Simulation summary

Formula	Space group	System	Theory	μe in the photodiode [cm² V⁻¹ s⁻¹]	Hole mobility in the photodiode [cm² V⁻¹ s⁻¹]
MgSn2O5	No. 36	wavelength: 266, thickness: 1000, diameter: 30, bias: 2, gap: HSE06, bands: semilocal	AMSET (on r2SCAN's bands)	161.2	12.9
Te3Se	C2	-	AMSET (on HSE06's bands)	891.3	453.2
Sr2Ca4SnGeS8	No. 8	wavelength: 580, thickness: 500, diameter: 5, bias: 0, gap: HSE06, bands: semilocal	AMSET (on r2SCAN's bands)	58.8	148.3
BiCdO3	No. 146	wavelength: 430, thickness: 400, diameter: 20, bias: 0.8, gap: G0W0, bands: semilocal	AMSET (on r2SCAN's bands)	29.3	7.2
BiSe2	C2/m	-	AMSET (on r2SCAN's bands)	165.3	94.4
Mg5ZnSn6Sb12	No. 1	-	AMSET (on HSE06's bands)	6876.5	373.9
AgBS2	I-42d	wavelength: 355, thickness: 2000, diameter: 80, bias: 5, gap: HSE06, bands: semilocal	AMSET (on r2SCAN's bands)	158.0	32.9
SrGa2Si2As2	No. 166	wavelength: 850, thickness: 1000, diameter: 20, bias: 1, gap: HSE06, bands: hse06	AMSET (on HSE06's bands)	233.8	739.1